First-principles data

Task: estimate the r2SCAN molecular dynamics result for the recoil ejection of SiH from the surface of H-Si(111) with one Si-H bond on each topmost Si atom (COM kick to SiH along the outward normal, 3 Si-Si bonds to slab, group's Si at depth 1.50 Å from topmost atom, A_cell = 1.15 nm², T = 0 K) (remark: not checked against measurements).
Answer: estimated outward kinetic energy of the ejected SiH after a recoil of 8.74 eV 0.27 eV and estimated outward kinetic energy of the ejected SiH after a recoil of 10.03 eV 1.89 eV